(110) SnNiHf half-Heusler surface, 10.8 Å film
functional: PBEsol
calculated bandgap: 0.0 eV
experiment: SnNiHf (half-Heusler, F-43m): band gap 0.22 eV (approximate, undoped)

(0001) alpha-quartz GeO<sub>2</sub> surface [P3<sub>2</sub>21], 7.6 Å film
functional: PBE0@PBE
calculated bandgap: 5.4 eV
experiment: bulk GeO2 (hexagonal, quartz type, P3121): band gap 6.6 eV